Task: estimate the AMSET without the carriers' screening of phonons (r2SCAN's bands fitted to HSE06's, with spin-orbit coupling) result for Sc2GeTe4 [R-3m, #166] (temperature: 600, bands: hse06, carriers: holes, doping: 19).
Answer: AMSET-calculated hole mobility μh at 600 K 20 cm²/(V s), μh (AMSET, 600 K, second-best axis) 21 cm²/(V s), ratio of POP to total scattering rate for holes in the pristine crystal at T = 600 K 98 %, polar optical phonon scattering rate of holes in the pure crystal at 600 K 171.1 per ps, hole drift mobility μ computed using AMSET at a carrier density of 10¹⁹ cm⁻³ and 600 K 19 cm²/(V s) and AMSET electrical conductivity at 600 K for a hole concentration of 10¹⁹ cm⁻³ 31 S/cm

Task: estimate the AMSET without the carriers' screening of phonons (r2SCAN's bands fitted to HSE06's, with spin-orbit coupling) result for Ca2Ni3O8 [C2/m, #12].
Answer: AMSET-calculated hole mobility μh at 600 K 2 cm²/(V s), p-type PF_max (AMSET, 600 K) 3.5 μW/(cm K²), p-type Seebeck coefficient S (10¹⁹ cm⁻³, 600 K, AMSET) 529 μV K⁻¹, figure of merit zT at 600 K and optimal hole doping, using an assumed value of κl 0.19, μh (AMSET, 600 K, second-best axis) 3 cm²/(V s) and polar optical phonon scattering rate of holes in the pure crystal at 600 K 224.0 per ps

Q: What does AMSET without the carriers' screening of phonons (r2SCAN's bands fitted to HSE06's, with spin-orbit coupling) give for CuCd2GaTe4 [I-42m]?
A: The AMSET-calculated hole mobility μh at 600 K is 44 cm²/(V s), the p-type PF_max (AMSET, 600 K) is 17.3 μW/(cm K²), the p-type Seebeck coefficient S (10¹⁹ cm⁻³, 600 K, AMSET) is 363 μV K⁻¹, the figure of merit zT at 600 K and optimal hole doping, using an assumed value of κl is 0.66, the μh (AMSET, 600 K, second-best axis) is 43 cm²/(V s) and the polar optical phonon scattering rate of holes in the pure crystal at 600 K is 69.0 per ps.

Task: estimate the AMSET, without screening, in r2SCAN with spin-orbit coupling result for AsSe2 [P21] (temperature: 600, carriers: holes, doping: 19).
Answer: AMSET-calculated hole mobility μh at 600 K 6 cm²/(V s), p-type Seebeck coefficient S (10¹⁹ cm⁻³, 600 K, AMSET) 502 μV K⁻¹ and p-type PF_max (AMSET, 600 K) 8.4 μW/(cm K²)

Q: What does AMSET without the carriers' screening of phonons (r2SCAN's bands fitted to HSE06's, with spin-orbit coupling) give for Ag2GeSe2S [Cmc2_1, #36]?
A: The AMSET-calculated hole mobility μh at 600 K is 9 cm²/(V s), the p-type PF_max (AMSET, 600 K) is 6.5 μW/(cm K²), the p-type Seebeck coefficient S (10¹⁹ cm⁻³, 600 K, AMSET) is 411 μV K⁻¹, the figure of merit zT at 600 K and optimal hole doping, using an assumed value of κl is 0.32, the μh (AMSET, 600 K, second-best axis) is 7 cm²/(V s) and the polar optical phonon scattering rate of holes in the pure crystal at 600 K is 153.5 per ps.

Task: estimate the AMSET without the carriers' screening of phonons (r2SCAN's bands fitted to HSE06's, with spin-orbit coupling) result for GaAl2N3 [Cm].
Answer: AMSET-calculated hole mobility μh at 600 K 7 cm²/(V s), p-type PF_max (AMSET, 600 K) 9.7 μW/(cm K²), p-type Seebeck coefficient S (10¹⁹ cm⁻³, 600 K, AMSET) 502 μV K⁻¹, figure of merit zT at 600 K and optimal hole doping, using an assumed value of κl 0.46, μh (AMSET, 600 K, second-best axis) 7 cm²/(V s) and polar optical phonon scattering rate of holes in the pure crystal at 600 K 106.9 per ps

Task: estimate the AMSET, without screening, in r2SCAN with spin-orbit coupling result for Bi2OSe2 [P4/nmm, #129] (temperature: 600, carriers: holes, doping: 19).
Answer: AMSET-calculated hole mobility μh at 600 K 46 cm²/(V s), p-type Seebeck coefficient S (10¹⁹ cm⁻³, 600 K, AMSET) 254 μV K⁻¹ and p-type PF_max (AMSET, 600 K) 14.2 μW/(cm K²)

Task: estimate the AMSET without the carriers' screening of phonons (r2SCAN's bands fitted to HSE06's, with spin-orbit coupling) result for ordered ZnSe0.25S0.75 [Pmm2, #25] (temperature: 600, bands: hse06, carriers: holes, doping: 19).
Answer: AMSET-calculated hole mobility μh at 600 K 13 cm²/(V s), μh (AMSET, 600 K, second-best axis) 8 cm²/(V s), ratio of POP to total scattering rate for holes in the pristine crystal at T = 600 K 94 %, polar optical phonon scattering rate of holes in the pure crystal at 600 K 176.6 per ps, hole drift mobility μ computed using AMSET at a carrier density of 10¹⁹ cm⁻³ and 600 K 10 cm²/(V s) and AMSET electrical conductivity at 600 K for a hole concentration of 10¹⁹ cm⁻³ 16 S/cm

Task: estimate the AMSET without the carriers' screening of phonons (r2SCAN's bands fitted to HSE06's, with spin-orbit coupling) result for CdIn2GeN4 [I-42m, #121].
Answer: AMSET-calculated hole mobility μh at 600 K 10 cm²/(V s), p-type PF_max (AMSET, 600 K) 20.3 μW/(cm K²), p-type Seebeck coefficient S (10¹⁹ cm⁻³, 600 K, AMSET) 506 μV K⁻¹, figure of merit zT at 600 K and optimal hole doping, using an assumed value of κl 0.75, μh (AMSET, 600 K, second-best axis) 10 cm²/(V s) and polar optical phonon scattering rate of holes in the pure crystal at 600 K 127.8 per ps

Q: What does AMSET without the carriers' screening of phonons (r2SCAN's bands fitted to HSE06's, with spin-orbit coupling) give for Cs2RbAg3P2 [R-3m, #166]?
A: The AMSET-calculated hole mobility μh at 600 K is 1 cm²/(V s), the p-type PF_max (AMSET, 600 K) is 3.5 μW/(cm K²), the p-type Seebeck coefficient S (10¹⁹ cm⁻³, 600 K, AMSET) is 533 μV K⁻¹, the figure of merit zT at 600 K and optimal hole doping, using an assumed value of κl is 0.20, the μh (AMSET, 600 K, second-best axis) is 1 cm²/(V s) and the polar optical phonon scattering rate of holes in the pure crystal at 600 K is 632.5 per ps.

Q: What does AMSET without the carriers' screening of phonons (r2SCAN's bands fitted to HSE06's, with spin-orbit coupling) give for RbAuS3 [C2/c, #15]?
A: The AMSET-calculated hole mobility μh at 600 K is 1 cm²/(V s), the p-type PF_max (AMSET, 600 K) is 3.4 μW/(cm K²), the p-type Seebeck coefficient S (10¹⁹ cm⁻³, 600 K, AMSET) is 572 μV K⁻¹, the figure of merit zT at 600 K and optimal hole doping, using an assumed value of κl is 0.19, the μh (AMSET, 600 K, second-best axis) is 1 cm²/(V s) and the polar optical phonon scattering rate of holes in the pure crystal at 600 K is 815.4 per ps.